Computed values

Formula & Space group & System & Method & Remark & Eigenvalue of A(²⁹Si) closest to zero [MHz] & ²⁹Si principal hyperfine coupling constant (intermediate in magnitude) [MHz] & Largest-magnitude principal value of the ²⁹Si hyperfine tensor [MHz] \\
\hline
β-Si$_3$N$_4$ & - & vacancy on the nitrogen sublattice next to oxygen incorporated on the nitrogen sublattice, charge -1, spin 1/2, on the N site with 3 Si at a mean 1.73 Å and the N site with 3 Si at a mean 1.74 Å, about Cs symmetry, nucleus: Si with 4 N at 1.72 to 1.75 Å, 3.14 Å from the atom with the most spin, mean of 2 alike & DFT-HSE06 & the isotropic part lacks core polarization & -11.7 & -11.9 & -14.6 \\
Si & - & silicon self-interstitial, charge -1, spin 1/2, about C2v symmetry, nucleus: Si with 4 Si at 2.35 to 2.37 Å, 2.95 Å from the atom with the most spin, mean of 4 alike & DFT-HSE06 & probably depends on the cell's size; sensitive to the k-mesh; the isotropic part lacks core polarization & -91.5 & -92.3 & -98.9 \\
zinc-blende Si$_{0.5}$Ge$_{0.5}$ & - & vacancy on the silicon sublattice, an ordered alloy, charge -2, spin 1, about C3v symmetry, nucleus: Si with 4 Ge at 2.40 to 2.41 Å, 6.22 Å from the atom with the most spin, mean of 6 alike & DFT-HSE06 & the ground state is unsure; the isotropic part lacks core polarization & -3.75 & -3.90 & -7.02 \\
4H-SiC & P63mc & Cr on Si's site, 4H polytype, charge -1, spin 3/2, on the quasi-cubic site of Si, about Cs symmetry, nucleus: Si with 4 C at 1.86 to 1.91 Å, 3.13 Å from the atom with the most spin & DFT-HSE06 & the isotropic part lacks core polarization & -12.6 & -13.0 & -15.3 \\
α-quartz SiO$_2$ & - & oxygen divacancy, charge -1, spin 1/2, about C2 symmetry, nucleus: Si with 2 O at 1.68 Å and 2 Si at 2.53 Å, with the most spin & DFT-HSE06 & the isotropic part lacks core polarization & -579 & -599 & -684 \\
Si$_2$N$_2$O & Cmc2$_1$ & vacancy on the oxygen sublattice next to carbon incorporated on the nitrogen sublattice, charge +2, spin 1/2, about C1 symmetry, nucleus: Si with 1 O at 1.62 Å and 3 N at 1.71 to 1.74 Å, 4.46 Å from the atom with the most spin & DFT-HSE06 & the isotropic part lacks core polarization & -4.67 & -4.77 & -7.03 \\